Calculated properties

Calculations on an added Ta atom in organosilicate glass (SiCOH), methyl-to-silicon ratio 2:3 (charge +2, Fermi level at mid-gap, mean over cells' lowest sites) with DFT (r2SCAN) (remark: not checked against measurements; the glass is a bond-switching model) yield a dissolution energy relative to bulk Ta of 5.39 eV and an insertion energy relative to an isolated Ta atom of -2.52 eV.
With r2SCAN-D4//ωB97X-D3(BJ), we obtain for gaseous MoCl2(NCMe)2 (name: bis(acetonitrile)dichloromolybdenum) (remark: not checked against measurements; the ion may have a lower form) an adiabatic electron affinity (rearranged anion) of 2.10 eV.
With DFT (r2SCAN), we obtain for In2O3 (Ia-3) (bixbyite-type structure, in shear on (011) along [11-1], other stresses relaxed) a d(In–O) of the most stretched bond at shear strain γ = 17.5% of 2.440 Å, a d(In–O) of the most stretched bond at shear strain γ = 21% of 2.565 Å, a d(In–O) of the most stretched bond at shear strain γ = 24.5% of 2.789 Å and a d(In–O) of the most stretched bond at shear strain γ = 28% of 3.048 Å.
Calculations on vacant Ga site near the interface of pseudomorphic Al0.5Ga0.5N on GaN(0001) (6.2 Å into the GaN from interface 1, the Ga face, (0001), of GaN against Al0.5Ga0.5N, at a site bonded to 4 N) with DFT (r2SCAN) (remark: one site in one model; the defect moves or rebonds away from this site; the same calculation in HSE06 missed its lab check) yield a defect effective U parameter centered on charge state +3 of 0.77 eV.
With r2SCAN molecular dynamics, we obtain for the recoil ejection of Hf from the surface of reconstructed, initially unterminated m-HfO2(001) with 2 Cl substituting for each O (2.8 per nm²) (kick along the outward normal to the Hf atom, which has 4 Hf-O and 2 Hf-Cl bonds to the surface and lies 3.39 Å below the highest atom, 1.06 nm² cell at 0 K, one trajectory after a recoil of 15.22 eV) (remark: may be off, as the trajectory didn't conserve energy well) a θ of ejected HfCl2O (from the normal, on clearing the surface) of 23 deg, an E_∥ of HfCl2O as it clears the surface of 0.11 eV, a kinetic part of the HfCl2O rovibrational energy at escape of 1.84 eV, a kinetic energy of the substrate when the HfCl2O group clears the surface of 3.28 eV and a greatest atomic displacement in the substrate at the instant the recoiling HfCl2O escapes of 1.92 Å.
Calculations on Ba-doped m-Hf0.5Zr0.5O2 (P21/c), 3.12 cat% Ba, with 1.56% compensating O vacancies (clamped to the polar phase's (001) plane at -3% biaxial strain, in its own lowest orientation, one quasi-random Zr16Hf15BaO63 cell) with r2SCAN+rVV10 (remark: not checked against measurements) yield a calculated band gap (counting any defect levels) of 4.22 eV.
With DFT (r2SCAN), we obtain for an O atom (bonded to 1 In and 3 Zn; 2.99 Å from the defect) at an O vacancy holding one H (charge +1; as H on metal; the missing O was bonded to 1 In and 2 Zn; nearest metals Zn at 1.7 Å, Zn at 1.9 Å, In at 2.2 Å, Zn at 3.3 Å and Zn at 3.5 Å) in amorphous In-Zn-O with In:Zn = 1:1 (remark: not checked against measurements; a learned potential made the glass; without the cell's charged background, about 0.2 eV higher per unit of positive charge; with the core hole its sign may differ) an initial-state contribution to the O 1s binding energy shift from the average over O atoms in the defect-free film of 0.03 eV and a defect-induced initial-state shift in the O 1s binding energy of the same atom of 0.22 eV.
Calculations on MoO2Br2 adsorbed on (112)-oriented, Si-terminated tetragonal MoSi2 after prior adsorption of 7.3 H atoms/nm² (1.24 nm² cell) with optB88-vdW//rev-vdW-DF2 (remark: the same calculation in rev-vdW-DF2 missed its lab check on clean surfaces; the surface itself rearranges; the layer rearranges into a higher form than its reference, and a lower one may exist; an adsorbed state may be short-lived) yield an E_ads − E_ads(clean surface), positive if weaker of 0.18 eV.